First-principles data

At the HSEsol level, the (001) PtSrH₄ surface (Immm) (t_film = 14.0 Å) shows a computed energy band gap of 2.63 eV. At the DFT-r2SCAN level, In_Sn in SnTaK₂O₆ (Fm3̄m) (1-in-4 replacement) shows a substitution energy of 2.50 eV. According to DFT-r2SCAN, a (111) film of IrRh3 (about 11 Å thick, with Sb for the outermost Ir) has a DOS within ~0.2 eV of EF of 1.238 states/eV per atom. According to DFT-PBEsol, Cu₃Si (Pmmn) has a DOS within ~0.4 eV of EF of 0.263 states/eV per atom. According to DFT-r2SCAN, CsGeSbBr₆ (P312) (remark: doubtful) has a hole eff. mass (directional harmonic avg.) of 4.598 m_e. According to SevenNet-l3i5 (machine-learned potential), LaMgNO (Pca2₁) has a modulus of rigidity (Hill average) of 38.75 GPa, a Young's modulus E in the Hill approximation of 102.8 GPa, a Poisson's ratio from the Hill-averaged bulk and shear moduli of 0.326, a vL (polycrystal) of 5.476 km s⁻¹, a transverse wave speed cT in a polycrystalline solid of 2.782 km s⁻¹ and a Debye characteristic temperature from elastic data of 368.2 K. According to DFT-HSE06, the (010) Al₂InAs₃ surface (Cc) (t_film = 6.2 Å) has an ionization potential (IP) of 5.62 eV. According to MACE-MPA-0 (machine-learned potential), Ni₅Cu₂ (C2/m) has a V/N of 11.2 Å³ per atom. According to DFT-r2SCAN, the (001) SnZrMg surface (P4/nmm) (t_film = 7.8 Å) has a work function of 4.17 eV. According to r2SCAN+rVV10, the (100) CoTa₂ surface (I4/mcm) (t_film = 9.1 Å) has a computed energy band gap of 0.00 eV. As measured, bulk CoTa2 (C16, I4/mcm) has a band gap of 0 eV (a metal, no gap). At the DFT-HSE06 level, V_W⁰ in scheelite-type WBaO₄ (I4₁/a) (24-atom host supercell) shows a computed largest gap near EF of 3.062 eV, a computed energy gap between occupied and unoccupied states of 3.062 eV, a net spin magnetization integrated over the cell of 6 μ_B and a maximum local spin moment of 1.290 μ_B. According to DFT-HSE06, Ba2PbF6 (Immm) has a V/N of 19.1 Å³ per atom. According to DFT-PBEsol, Pd₂Co₄Fe₂Mn (P3m1) has a ΔHf of 0.12 eV/atom. At the rVV10 level, a freestanding sheet of GaYI₄ (C2/m) (3 monolayers) shows an ionization potential (IP) of 5.43 eV. According to MACE-MPA-0 (machine-learned potential), a neutral Hf-on-Zr antisite in Hf2ZrCr2N5 (R-3m) (40-atom cell, from the pure elements) has a formation energy of -0.19 eV. According to MACE-MPA-0+D3(BJ) (machine-learned potential), ScAgSnS4 (Imma) has a V/N of 21.7 Å³ per atom. According to DFT-HSE06, a neutral Mn-on-Ni antisite in Mg2MnNi3 (P63/mmc) (36-atom cell, from the pure elements) (remark: doubtful: it includes the strain energy of another functional's geometry) has a formation energy of 0.85 eV. According to DFT-HSE06, a neutral Y vacancy in Ca2YCu2 (P4/mbm) (30-atom cell) has a DOS within ~0.4 eV of EF of 0.586 states/eV per atom. According to DFT-r2SCAN, the (112̄0) ZnCdBeTe₃ surface (P3m1) (t_film = 6.4 Å) has an ionization potential (IP) of 5.59 eV. At the DFT-r2SCAN level, N substituting for C in Ge2C (I-4m2) (25% N) shows a DOS within ~0.4 eV of EF of 0.155 states/eV per atom. According to DFT-PBEsol, the (010) CrV surface (Cmmm) (t_film = 10.4 Å) has a DOS within ~0.2 eV of EF of 0.972 states/eV per atom. According to MACE-MPA-0 (machine-learned potential), GaKS₂ (Pna2₁) has a V/N of 26.3 Å³ per atom. According to DFT-r2SCAN, the (110) Ir₅Mo₄V surface (P4/mmm) (t_film = 5.8 Å) has a DOS within ~0.2 eV of EF of 1.020 states/eV per atom. At the PET-OMat-S (machine-learned potential) level, Cl_S (5-fold site) in Ba₂SiO₂S₂ (P2₁/m) (1-in-8 replacement) shows a substitution energy of 0.56 eV. At the DFT-r2SCAN level, Fe₃Mn (P4/mmm) shows a DOS within ~0.2 eV of EF of 0.581 states/eV per atom, a ⟨vF⟩ of 3.253 10⁵ m/s, a spin polarization near EF of 26.13 % and a maximum local spin moment of 2.625 μ_B. At the DFT-PBEsol level, the (001) surface of TaNb2 (I4/mmm) (14.8 Å film) shows a surface energy γ of 2.58 J/m^2. According to rev-vdW-DF2, a (110) film of Cr3Pd2 (about 8 Å thick, with Ta for the outermost Cr) has a DOS within ~0.2 eV of EF of 1.159 states/eV per atom, a spin polarization near EF of -2.48 % and a maximum local spin moment of 0.233 μ_B. At the SevenNet-0 (machine-learned potential) level, the (112̄0) ordered Cd₀.₅Zn₀.₅Se₀.₇₅Te₀.₂₅ surface (R3m) (t_film = 4.2 Å) shows a surface energy γ of 0.19 J/m^2. According to DFT-r2SCAN, Sn_In in ordered Sc₀.₅In₀.₅N (C2/c) (1-in-8 replacement) has a unit-cell edge length a of 11.23 Å, a lattice parameter b of 6.482 Å, a unit cell dimension c of 5.607 Å, an avg. dopant–NN distance (6 neighbors) of 2.260 Å and a per-atom volume change ΔV/V0 of 0.143 %. According to r2SCAN+D3(BJ)-ATM, the (010) surface of BaSrGe2 (Pmc21) (6.3 Å film) has a CBM depth below vacuum of 2.16 eV. According to DFT-PBEsol, NbKO₃ (R3̄) has an incompressibility of 78 GPa. When NbKO3 (perovskite, Amm2) is measured, the bulk modulus is 138 GPa. According to r2SCAN+SOC, Pt₂Ir (P3̄m1) has a DOS within ~0.2 eV of EF of 1.391 states/eV per atom and a ⟨vF⟩ of 3.714 10⁵ m/s.